Compound	Space group	Functional	Remark	Result	measured
BaCo$_3$(CO$_3$)$_4$	R3	r2SCAN+U	-	gap slope with pressure 11.9 meV/GPa; theoretical gap slope with log volume -1.00 eV; theoretical least direct gap slope with log volume -1.01 eV; log moment slope with log volume 0.02; hydrostatic bulk modulus 83.8 GPa	-
barium erbium zinc oxide (Ba$_5$Er$_8$Zn$_4$O$_{21}$)	I4/m	DFT (r2SCAN)	4f levels left out	gap slope with pressure 0.2 meV/GPa; theoretical gap slope with log volume -0.03 eV; theoretical least direct gap slope with log volume -0.17 eV; hydrostatic bulk modulus 137 GPa	-
Ca2MgO3	P-3m1	DFT (r2SCAN)	-	gap slope with pressure -4.9 meV/GPa; theoretical gap slope with log volume 0.63 eV; hydrostatic bulk modulus 129 GPa	-
Cs3LaY2S6	C2/m	r2SCAN+rVV10	-	gap slope with pressure -35.9 meV/GPa; theoretical gap slope with log volume 1.63 eV; theoretical least direct gap slope with log volume 1.04 eV; hydrostatic bulk modulus 45.3 GPa	-
AgAl3As2Se2	P-4m2	DFT (r2SCAN)	-	gap slope with pressure 64.1 meV/GPa; theoretical gap slope with log volume -4.26 eV; theoretical least direct gap slope with log volume -4.26 eV; hydrostatic bulk modulus 66.4 GPa	-
C$_7$H$_9$NO$_2$	P-1	r2SCAN+rVV10	-	gap slope with pressure -154 meV/GPa; theoretical gap slope with log volume 2.30 eV; theoretical least direct gap slope with log volume 1.97 eV; hydrostatic bulk modulus 14.9 GPa	-
K$_7$CaLu$_2$B$_{15}$O$_{30}$	R32	DFT (r2SCAN)	-	gap slope with pressure 5.9 meV/GPa; theoretical gap slope with log volume -0.27 eV; hydrostatic bulk modulus 46.6 GPa	-
SnH5C2PO3	Cc	r2SCAN+rVV10	-	gap slope with pressure -75.1 meV/GPa; theoretical gap slope with log volume 1.16 eV; theoretical least direct gap slope with log volume 1.60 eV; hydrostatic bulk modulus 15.4 GPa	-
C6H8N2O6	P-1	r2SCAN+rVV10	-	gap slope with pressure -65.3 meV/GPa; theoretical gap slope with log volume 1.05 eV; theoretical least direct gap slope with log volume 0.92 eV; hydrostatic bulk modulus 16.1 GPa	-
KPO$_3$ (potassium metaphosphate)	Pnma	DFT (r2SCAN)	-	gap slope with pressure 129 meV/GPa; theoretical gap slope with log volume -3.18 eV; theoretical least direct gap slope with log volume -3.18 eV; hydrostatic bulk modulus 24.6 GPa	-
LiNbO$_3$ (lithium niobate)	P4mm	DFT (r2SCAN)	-	gap slope with pressure -18.4 meV/GPa; theoretical gap slope with log volume 1.93 eV; theoretical least direct gap slope with log volume 0.18 eV; hydrostatic bulk modulus 104 GPa	LiNbO3 (R3c): bulk modulus = 112 GPa
GeSe2	Fdd2	r2SCAN+rVV10	-	gap slope with pressure -16.3 meV/GPa; theoretical gap slope with log volume 0.32 eV; theoretical least direct gap slope with log volume 0.49 eV; hydrostatic bulk modulus 19.5 GPa	-